Calculated properties

DFT-PBEsol predicts that Pb4SnTe5 (I4/mmm) has a bulk modulus B of 45 GPa.
DFT-PBEsol gives In₃Ag₆Au₅ (P3m1) a bulk modulus B of 113 GPa.
DFT-PBEsol gives IrNiCu4 (P4/mmm) a bulk modulus B of 206 GPa.
DFT-PBEsol predicts that SrCuTaS4 (P21/m) has a bulk modulus B of 19 GPa.
PET-OMat-S (machine-learned potential) predicts that CrW₈ (I4/mmm) has a bulk modulus B of 285 GPa.
PET-MAD-S 1.6 (machine-learned potential) gives WNb₃ (R3̄m) a bulk modulus B of 140 GPa.
DFT-PBEsol predicts that Sc3NiZn2 (P2/m) has a bulk modulus B of 93 GPa.
DFT-HSE06 gives ordered La₄As₂.₅P₀.₅ (I4̄) a bulk modulus B of 66 GPa.
SevenNet-l3i5 (machine-learned potential) predicts that Au3Ag8 (C2/m) has a bulk modulus B of 105 GPa.
DFT-PBEsol gives CdMn₃Ge₂ (P6/mmm) a bulk modulus B of 113 GPa.
PET-OMat-S (machine-learned potential) predicts that CuMgP (F4̄3m) has a bulk modulus B of 78 GPa.
SevenNet-0 (machine-learned potential) gives Cu3AgBi2O8 (P-1) a bulk modulus B of 124 GPa.
DFT-PBEsol gives Sc2Ni3Si (P63/mmc) a bulk modulus B of 158 GPa.
MACE-MPA-0 (machine-learned potential) gives Al₃Zr₅ (Fmmm) a bulk modulus B of 105 GPa.
MACE-MPA-0 (machine-learned potential) gives Bi4SiGeO10 (Cm) a bulk modulus B of 59 GPa.
PET-MAD-S 1.6 (machine-learned potential) gives AlB₃PSbAs₂ (Cm) a bulk modulus B of 103 GPa.